With harmonic transition-state theory on RPBE//rev-vdW-DF2, we obtain for the reaction MoO(NH3)* → Mo(NH3)* + O* on Mo/N-terminated β-Mo2N(001) a log10(kf/s⁻¹) at 200 °C of 1.9, a log10(kf/s⁻¹) at 300 °C of 3.9, a log10(kf/s⁻¹) at 400 °C of 5.4 and a log10 of the reverse rate coefficient in s⁻¹ per surface site at 300 °C, for unit coverages of the reacting species of 10.8.

Calculations on the C interstitial in alpha-quartz SiO2 in P3221 (spin state with total moment 1 μB for defect charge -1 and 0 μB for defect charge -2) with r2SCAN (remark: such values missed their lab check) yield an emission linewidth at 0 K for hole capture by the -2 charge state of 0.70 eV.